First-principles data

According to r²SCAN, LaMgSi in I4/mmm has a CIELAB lightness L* of 74, a CIELAB red-green coordinate a* of -1, a colour coordinate b* of -1 and a CIELAB chroma C* of 1.
According to r²SCAN, Pd2Ag5 in C2/m has a CIELAB lightness L* of 80, a CIELAB red-green coordinate a* of 0.00, a colour coordinate b* of 6 and a CIELAB chroma C* of 6.
According to r²SCAN, InNb3S6 in P63/mcm has a CIELAB lightness L* of 68, a CIELAB red-green coordinate a* of -3, a colour coordinate b* of -3 and a CIELAB chroma C* of 4.
According to r²SCAN, TaNbPd4 in Pmmm has a CIELAB lightness L* of 77, a CIELAB red-green coordinate a* of 2, a colour coordinate b* of 0.00 and a CIELAB chroma C* of 2.
According to r²SCAN+rVV10, Pd2PtTe6 in C2/m has a CIELAB lightness L* of 79, a CIELAB red-green coordinate a* of 0.00, a colour coordinate b* of -1 and a CIELAB chroma C* of 1.
At the r²SCAN level, Ca3Cu2Al7 in R-3m shows a CIELAB lightness L* of 82, a CIELAB red-green coordinate a* of 0.00, a colour coordinate b* of 1 and a CIELAB chroma C* of 1.
According to r²SCAN, BaFe2P2 in I4/mmm has a CIELAB lightness L* of 74, a CIELAB red-green coordinate a* of -2, a colour coordinate b* of 5 and a CIELAB chroma C* of 5.
According to r²SCAN, YAu2Ga2 in I4/mmm has a CIELAB lightness L* of 79, a CIELAB red-green coordinate a* of 4, a colour coordinate b* of 11 and a CIELAB chroma C* of 11.
At the r²SCAN level, ZrPd6Pt in P4/mmm shows a CIELAB lightness L* of 83, a CIELAB red-green coordinate a* of -3, a colour coordinate b* of 1 and a CIELAB chroma C* of 3.
At the r²SCAN level, SmRh2Si2 in I4/mmm shows a CIELAB lightness L* of 78, a CIELAB red-green coordinate a* of -4, a colour coordinate b* of 15 and a CIELAB chroma C* of 15.
According to r²SCAN, CoP in Cmc2_1 has a CIELAB lightness L* of 76, a CIELAB red-green coordinate a* of 2, a colour coordinate b* of 2 and a CIELAB chroma C* of 3.
According to r²SCAN, Ga6Sn in P4/nbm has a CIELAB lightness L* of 95, a CIELAB red-green coordinate a* of 0.00, a colour coordinate b* of 0.00 and a CIELAB chroma C* of 0.00.
According to r²SCAN, La2PdAu in Pmc21 has a CIELAB lightness L* of 76, a CIELAB red-green coordinate a* of -1, a colour coordinate b* of 8 and a CIELAB chroma C* of 8.
According to r²SCAN, Ba4AuZn3 in Pmm2 has a CIELAB lightness L* of 81, a CIELAB red-green coordinate a* of 0.00, a colour coordinate b* of 13 and a CIELAB chroma C* of 13.
According to r²SCAN, Ta2Nb2Mn in I4/mmm has a CIELAB lightness L* of 82, a CIELAB red-green coordinate a* of 1, a colour coordinate b* of 2 and a CIELAB chroma C* of 2.
At the r²SCAN level, YScB4 in Immm shows a CIELAB lightness L* of 67, a CIELAB red-green coordinate a* of -4, a colour coordinate b* of -1 and a CIELAB chroma C* of 4.
At the r²SCAN level, Pt4Cu3Zn in I4/mmm shows a CIELAB lightness L* of 80, a CIELAB red-green coordinate a* of 5, a colour coordinate b* of 3 and a CIELAB chroma C* of 6.
According to r²SCAN, FeCoP in P-62m has a CIELAB lightness L* of 78, a CIELAB red-green coordinate a* of 4, a colour coordinate b* of 3 and a CIELAB chroma C* of 5.
At the r²SCAN level, Zr6AlSn in P4/mmm shows a CIELAB lightness L* of 79, a CIELAB red-green coordinate a* of -1, a colour coordinate b* of -1 and a CIELAB chroma C* of 1.
According to r²SCAN, Ti2WSi2 in P4/mbm has a CIELAB lightness L* of 76, a CIELAB red-green coordinate a* of -1, a colour coordinate b* of 1 and a CIELAB chroma C* of 2.
According to r²SCAN, BaNiP in P2_1/c has a CIELAB lightness L* of 69, a CIELAB red-green coordinate a* of 7, a colour coordinate b* of 7 and a CIELAB chroma C* of 10.
According to r²SCAN, SrCaAuSi3 in Fmmm has a CIELAB lightness L* of 71, a CIELAB red-green coordinate a* of -3, a colour coordinate b* of -3 and a CIELAB chroma C* of 4.
At the r²SCAN level, Au3GaBi2 in Imm2 shows a CIELAB lightness L* of 88, a CIELAB red-green coordinate a* of 2, a colour coordinate b* of 0.00 and a CIELAB chroma C* of 2.
According to r²SCAN, AuIn in Pnma has a CIELAB lightness L* of 91, a CIELAB red-green coordinate a* of 0.00, a colour coordinate b* of 0.00 and a CIELAB chroma C* of 0.00.